r2SCAN meta-GGA run on PuLa₃Rb₃O₈ (R-3m, #166) finished: Pu atomic magnetic moment μ(Pu) = 3.57 μ_B
r2SCAN meta-GGA run on Zn₂KCs₃F₉ (P-3m1, #164) finished: Zn atomic magnetic moment μ(Zn) = 0.15 μ_B
r2SCAN meta-GGA run on Zn₂Pt₉Mo (P4/mmm, #123) finished: Mo atomic magnetic moment μ(Mo) = 0.39 μ_B
r2SCAN meta-GGA run on ZnNa₃F₆ (P2₁/c, #14) finished: Zn atomic magnetic moment μ(Zn) = 0.30 μ_B
r2SCAN meta-GGA run on BiSnSc₄N (Cmcm, #63) finished: Sn atomic magnetic moment μ(Sn) = -0.05 μ_B, Bi atomic magnetic moment μ(Bi) = -0.04 μ_B, N atomic magnetic moment μ(N) = -0.05 μ_B
r2SCAN+U run on PuCaGe₂O₇ (C2, #5) finished: Pu atomic magnetic moment μ(Pu) = 3.54 μ_B
r2SCAN+U+rVV10 run on CuMnCl6 (C2/m) finished: Cu atomic magnetic moment μ(Cu) = -0.57 μ_B, Mn atomic magnetic moment μ(Mn) = 3.16 μ_B
r2SCAN+U run on Sr2CrO4Cl (Pbcm) finished: Cr atomic magnetic moment μ(Cr) = 0.77 μ_B
r2SCAN meta-GGA run on Ir₄Co₅ (I4/mmm, #139) finished: Ir atomic magnetic moment μ(Ir) = 0.49 μ_B
r2SCAN+U run on Ta₃MoP₆O₂₄ (R3, #146) finished: Mo atomic magnetic moment μ(Mo) = 1.77 μ_B
r2SCAN meta-GGA run on Ba7Nb(BO3)6 (R-3) finished: Nb atomic magnetic moment μ(Nb) = 0.51 μ_B
r2SCAN+U run on PuNi₃Cs₂F₁₂ (C2/m, #12) finished: Pu atomic magnetic moment μ(Pu) = 3.52 μ_B
r2SCAN+rVV10 run on BiCmI₆ (C2, #5) finished: local magnetic moment on Cm = 6.83 μ_B
r2SCAN meta-GGA run on Ga₂Rh₃Ni (P4/mmm, #123) finished: Ni atomic magnetic moment μ(Ni) = 1.10 μ_B
r2SCAN meta-GGA run on Zn₃CoSc₆ (P2₁/m, #11) finished: Co atomic magnetic moment μ(Co) = 1.35 μ_B
r2SCAN meta-GGA run on Cu2Sb-type dimanganese antimonide finished: Sb atomic magnetic moment μ(Sb) = 0.04 μ_B